Crystal & Symmetry & System & Method & Formation energy from the elements [eV atom⁻¹] & lab value \\
\hline
Hf3Al4C6 & R-3m, rhombohedral & - & r2SCAN meta-GGA & -0.61 & - \\
Li7Ge2O6F3 & P-31m, trigonal & - & r2SCANh & -2.50 & - \\
BeBO2Br & P2_1, monoclinic & - & r2SCAN+rVV10 & -2.19 & - \\
LaMnSnF & P4/nmm, tetragonal & - & r2SCAN+rVV10 & -1.86 & - \\
BiTiRuO6 & P312, trigonal & - & r2SCAN meta-GGA & -1.91 & - \\
Fe2NiIrPt & R3m, rhombohedral & - & r2SCAN meta-GGA & -0.12 & - \\
KCaF3 & Pnma & - & r2SCAN+rVV10 & -3.75 & - \\
baddeleyite-type TiO2 & - & - & r2SCAN meta-GGA & -3.29 & TiO2 (phase not stated): formation enthalpy -3.264 eV/atom (298 K) \\
PH5F4 & Cm, monoclinic & - & r2SCAN+D4 & -1.34 & - \\
TaPb6SnSe2 & P-3m1, trigonal & - & r2SCAN meta-GGA & -0.28 & - \\
Ag2CdI4 & I-4 & - & r2SCAN+rVV10 & -0.44 & - \\
Th2Ni3IrGe4 & P4mm, tetragonal & - & r2SCAN meta-GGA & -0.76 & - \\
UPtSi & Cmcm, orthorhombic & - & r2SCAN meta-GGA & -0.92 & - \\
BaFeH8 & I-4m2, tetragonal & no spin & r2SCAN meta-GGA & -0.23 & - \\
Ti4NiCu & P4/mmm, tetragonal & - & r2SCAN meta-GGA & -0.20 & - \\
CsCuTe & Cmcm & - & r2SCAN meta-GGA & -0.64 & - \\
Cs2NaVO4 & P2_1/m, monoclinic & - & r2SCAN meta-GGA & -2.38 & - \\
RbZn4P3 & P4/mmm, tetragonal & - & DFT (PBE) & -0.32 & - \\
AgCu2NiS4 & I-42m, tetragonal & - & r2SCAN meta-GGA & -0.24 & - \\
HfAuAl & F-43m, cubic & - & r2SCAN+rVV10 & -0.58 & - \\
MnRhO3 & C2, monoclinic & - & r2SCAN+U & -1.47 & - \\
NiTa2Se7 & C2/m, monoclinic & - & r2SCAN meta-GGA & -0.69 & - \\
CaU4O13 & P-1, triclinic & no spin & r2SCAN meta-GGA & -3.25 & - \\
antifluorite Rb2Te & Fm-3m, cubic & - & r2SCAN meta-GGA & -1.21 & - \\